{"compound": "monoclinic hafnium(IV) oxide", "system": "N on the O site neighboring Nb on the Hf site (NO–NbHf), charge +1, spin 1/2, on the O site with 3 Hf at a mean 2.08 Å, about C1 symmetry, nucleus: O with 1 Nb at 1.92 Å and 2 Hf at 2.15 to 2.23 Å, 2.65 Å from the atom with the most spin", "method": "DD-PBE0 on HSE06 geometries", "remark": "this charge is never the stable one", "isotropic hyperfine interaction with the oxygen-17 nucleus [MHz]": -15.0, "anisotropic ¹⁷O hyperfine coupling constant b (A∥ = a + 2b) [MHz]": -11.8, "nuclear quadrupole coupling constant of ¹⁷O [MHz]": -1.43, "Voronoi spin population of the atom [electrons]": 0.070}
{"compound": "h-boron nitride", "space_group": "No. 194", "system": "C on the B site neighboring a N vacancy defect (CB–VN), at the measured lattice, charge +1, spin 1/2, about C2v symmetry, nucleus: B with 3 N at 1.42 to 1.44 Å, 4.59 Å from the atom with the most spin", "method": "HSE", "remark": "in a test radical the isotropic part was over 25% off the all-electron value", "isotropic component of the boron-11 hyperfine interaction [MHz]": 7.82, "b(¹¹B) (A∥ = a + 2b) [MHz]": 0.96}
{"compound": "ferroelectric o-phase (Pca21) HfO2 (111) layer between two grounded Ru (0001) contacts", "system": "6 cation planes thick, hcp Ru strained to fit the film, abrupt single-domain model, polarization counted from cubic fluorite, polarized from bottom to top, with one O vacancy just under cation plane 3 from the bottom (by its place in the cubic fluorite), on a site that is threefold in the bulk, one per 45 Å², neutral cell, planes counted from the interface that the polarization points away from", "method": "r²SCAN+rVV10", "remark": "not checked against measurements", "out-of-plane polar cation–anion displacement in cation layer 1 [Å]": 0.11, "out-of-plane polar cation–anion displacement in cation layer 2 [Å]": 0.14, "out-of-plane polar cation–anion displacement in cation layer 3 [Å]": 0.20, "out-of-plane polar cation–anion displacement in cation layer 4 [Å]": 0.20, "out-of-plane polar cation–anion displacement in cation layer 5 [Å]": 0.20, "out-of-plane polar cation–anion displacement in cation layer 6 [Å]": 0.26}
{"compound": "amorphous In-Ga-O with In:Ga = 2:1", "system": "O atom (bonded to 2 In and 1 Ga; 1.61 Å from the defect) at an O vacancy (charge +2; the missing O was bonded to 3 In; nearest metals In at 1.8 Å, In at 2.1 Å, In at 2.5 Å, In at 3.3 Å and Ga at 3.3 Å)", "method": "HSE06 on r²SCAN geometries", "remark": "such values missed their lab check; a learned potential made the glass; includes a lasting rearrangement of the glass", "C_Q(¹⁷O) [MHz]": 4.89}
{"compound": "a-In–Ga–Zn–O with cation ratio In:Ga:Zn = 4:2:3", "system": "O atom (bonded to 2 In and 1 Ga; 2.58 Å from the defect) at an O vacancy with one H 2.2 Å away (charge -1; as H on metal; the missing O was bonded to 1 In, 1 Ga and 2 Zn; the metals nearest to the vacant site are Zn at 1.4 Å, Ga at 1.5 Å, Zn at 2.0 Å, In at 2.4 Å and Zn at 3.4 Å)", "method": "r²SCAN", "remark": "such values missed their lab check; a learned potential made the glass; it may ionize in a larger cell; metals trap two of the electrons, and in HSE06 such forms are almost never as stable as charge +1", "C_Q(¹⁷O) [MHz]": 4.24, "EFG tensor asymmetry": 0.81}
{"compound": "substitutional nitrogen (N_O) near the interface in an amorphous Al2O3-on-InGaZnO4 stack, both layers amorphous", "system": "within a-Al2O3, 5.2 Å beyond interface 2, first shell of 3 Al", "method": "HSE", "remark": "one site in one model", "net spin moment of the cell at charge +5 [Bohr magnetons]": 0.00, "nearest-neighbor distance of the N atom, to O, charge state +5 [Å]": 1.169, "atomic charge of N in the intrinsic atomic orbital basis, charge state +5 [e]": 0.35}
{"compound": "AuAl", "space_group": "P21/m", "system": "rearranged defect that began as N on Au's site, begun on the 2e Au site whose nearest neighbor is Al at 2.59 Å, cell with β = 92°", "method": "LAK + defect scattering theory", "remark": "not checked against measurements; a host atom left its site as it relaxed", "direction-averaged residual resistivity per atomic percent in the dilute limit [μΩ cm per at.%]": 28.9}
{"compound": "(2×2)-O/Ru(0001) (0.25 ML, hcp hollow)", "system": "O atom (bonded to H and C; donating an H bond to O) of intact adsorbed 2,2,6,6-tetramethyl-3,5-heptanedione (enol), adsorbed at a surface density of 0.57 × 10¹⁴ per cm²", "method": "r²SCAN ΔSCF on r²SCAN+rVV10 geometries", "remark": "not checked against measurements", "core-level O 1s binding-energy shift (relative to O bonded to H and C in gaseous Hthd, after adding the adsorbate-free surface's work function) [eV]": -0.34, "initial-state part of the O 1s shift (relative to O bonded to H and C in gaseous Hthd, after adding the adsorbate-free surface's work function) [eV]": 1.92, "final-state (screening) part of the O 1s shift (relative to O bonded to H and C in gaseous Hthd, after adding the adsorbate-free surface's work function) [eV]": -2.26}
{"compound": "interstitial hydrogen near the interface between amorphous Al2O3 and the underlying amorphous Si3N4", "system": "site in a-Si3N4 at 1.1 Å from interface no. 2, bound to 1 O in the +1 state and to 1 Al plus 1 Si in the -1 state, Fermi energy at the a-Si3N4 valence band edge, vs. H2 molecules", "method": "r²SCAN", "remark": "one site in one model; its depth differs with its charge; not checked against measurements", "formation energy of the +1 charge state [eV]": -0.17}
{"compound": "clean (0001) surface of hexagonal La2O3", "system": "S atom (in SH; bonded to H, and to 3 La of the surface) of reacted H2S (split into SH (on La) and H (on O)), adsorbed at a surface density of 0.83 × 10¹⁴ per cm²", "method": "r²SCAN on r²SCAN+rVV10 geometries", "remark": "other products may be lower; a little less sure, as it converged slowly", "final-state Bader charge of S, including the core-hole charge [e]": -0.39, "adsorbate's uptake of Bader electrons in response to core ionisation (overstates the charge transfer)": 0.25}
{"compound": "Si4O5N2/Si(001) stack", "system": "O atom (bonded to 3 Si at 1.73 to 1.80 Å; 0.2 Å from the defect's centre; 2.0 Å into the amorphous Si4O5N2 from the interface) at an N vacancy (charge +1; 1.9 Å into the amorphous Si4O5N2 from the interface) in a stack", "method": "HSE", "remark": "one small model of the interface; atoms move off their sites", "IAO partial charge on O in the ground state [e]": -0.82}
{"compound": "gaseous OsH4", "system": "name: osmium tetrahydride", "method": "binary-encounter-Bethe (BEB) theory on G0W0 levels//ωB97X-D3(BJ)", "remark": "not checked against measurements", "electron-impact ionization rate constant (Maxwellian EEDF, Te = 2 eV) [m³/s]": 4.2e-16, "electron-impact ionization rate constant (Maxwellian EEDF, Te = 3 eV) [m³/s]": 2.9e-15, "electron-impact ionization rate constant (Maxwellian EEDF, Te = 5 eV) [m³/s]": 1.6e-14, "electron-impact ionization rate constant (Maxwellian EEDF, Te = 10 eV) [m³/s]": 7.4e-14}
{"compound": "interstitial oxygen near the interface between amorphous Al2O3 and the underlying amorphous InGaZn4O7", "system": "depth 6.7 Å in amorphous InGaZn4O7 measured from interface 1, 2 O bonds in the +2 charge state, 1 Ga + 1 In + 2 Zn bonds in the -2 charge state", "method": "HSE", "remark": "one site in one model; this method missed its lab check", "Fermi contact coupling of 17O at the atom carrying the most spin, charge state +1 [MHz]": -53.4}
{"compound": "MgO", "space_group": "Fm-3m", "system": "Re on Mg's site, net spin 3 μB at charge +2 and 2 μB at charge +1", "method": "HSE", "remark": "such energies were too low in their lab check", "vertical transition energy for radiative electron capture, initial charge state +2 [eV]": 1.70, "vertical defect-to-conduction-band transition energy, initial charge +1 [eV]": 4.13, "classical (Franck-Condon) emission energy for radiative hole capture at charge +1 [eV]": 2.41, "vertical valence-band-to-defect transition energy, initial charge +2 [eV]": 4.84}
{"compound": "substitutional C on the Si site near the SiO2/4H-SiC(11-20) interface", "system": "2.3 Å into the 4H-SiC from interface 1, at a site bonded to 4 C, Fermi level at the VBM of 4H-SiC, against graphite and Si", "method": "r²SCAN", "remark": "one site in one model; not checked against measurements", "formation energy of the +1 charge state [eV]": 4.14, "formation energy of the 0 charge state [eV]": 3.63}
{"compound": "amorphous In-Zn oxide (In:Zn = 1:1)", "system": "Zn atom (bonded to 4 O; 3.14 Å from the defect) at interstitial H (charge -1; as H on metal; nearest metals Zn at 1.7 Å, Zn at 1.8 Å, Zn at 2.8 Å, Zn at 3.1 Å and In at 3.5 Å)", "method": "r²SCAN", "remark": "such values missed their lab check; a learned potential made the glass; usually not the lowest form at this charge", "zinc-67 quadrupolar coupling C_Q [MHz]": 12.4, "EFG tensor asymmetry": 0.16}